DFT results

We ran PET-MAD-S 1.6 (machine-learned potential) on neutral antisite indium on the arsenic sublattice (site 1 of 4) in As₄In₆PSb (space group #6) (24-atom supercell, elemental reference states) and found that its energy of formation is 2.23 eV.

When the (001) face of rock salt HfN (15.9-Å-thick slab) is calculated with PBE, the density of states within about 0.2 eV of the Fermi energy is 0.322 states/eV per atom.